{"compound": "MoPt2-type Pt2W", "method": "DFT-r2SCAN", "unit-cell edge length a [Å]": 2.771, "unit-cell parameter b [Å]": 3.957, "c [Å]": 8.298, "D_calc [g/cm3]": 20.95, "mean nearest-neighbor separation [Å]": 2.729, "d_min(W–first shell) [Å]": 2.769}
{"compound": "Ga4AlBN6", "space_group": "R3", "system": "at 2 GPa", "method": "DFT-HSE06", "unit-cell edge length a [Å]": 5.297, "c [Å]": 14.88, "D_calc [g/cm3]": 5.521, "mean nearest-neighbor separation [Å]": 1.773, "d_min(Ga–first shell) [Å]": 1.871, "longest Ga bond length in the first coordination shell [Å]": 1.979}
{"compound": "Rb2TeO2F4", "space_group": "I4/m", "system": "under uniaxial strain of -2.4% in the [001] direction", "method": "DFT-r2SCAN", "unit-cell edge length a [Å]": 5.960, "c [Å]": 9.567, "D_calc [g/cm3]": 3.973, "mean nearest-neighbor separation [Å]": 2.132, "d_min(O–first shell) [Å]": 1.805, "longest O bond length in the first coordination shell [Å]": 1.805}
{"compound": "Al5PSb4", "space_group": "R3m", "system": "at 1.5 GPa", "method": "DFT-r2SCAN", "unit-cell edge length a [Å]": 4.240, "c [Å]": 52.00, "D_calc [g/cm3]": 4.018, "mean nearest-neighbor separation [Å]": 2.560, "d_min(Sb–first shell) [Å]": 2.620, "longest Sb bond length in the first coordination shell [Å]": 2.650}
{"compound": "WTaSe3Te", "space_group": "P3m1", "system": "+3% (0001) biaxial strain", "method": "r2SCAN+rVV10", "unit-cell edge length a [Å]": 3.533, "c [Å]": 13.21, "D_calc [g/cm3]": 8.483, "mean nearest-neighbor separation [Å]": 2.620, "d_min(Se–first shell) [Å]": 2.586, "longest Se bond length in the first coordination shell [Å]": 2.587}
{"compound": "AlLaS2", "space_group": "Pm", "method": "DFT-HSE06", "unit-cell edge length a [Å]": 4.120, "unit-cell parameter b [Å]": 4.007, "c [Å]": 5.658, "D_calc [g/cm3]": 4.316, "mean nearest-neighbor separation [Å]": 2.497, "⟨d_NN⟩ for S [Å]": 2.361}
{"compound": "GaAlSe5", "space_group": "I-4", "system": "under 2 GPa", "method": "DFT-r2SCAN", "unit-cell edge length a [Å]": 7.199, "c [Å]": 6.366, "D_calc [g/cm3]": 4.948, "mean nearest-neighbor separation [Å]": 2.445, "d_min(Al–first shell) [Å]": 2.408, "longest Al bond length in the first coordination shell [Å]": 2.408}
{"compound": "InMn", "space_group": "P4/mmm", "method": "DFT-PBEsol", "unit-cell edge length a [Å]": 2.902, "c [Å]": 3.868, "D_calc [g/cm3]": 8.654, "mean nearest-neighbor separation [Å]": 2.820}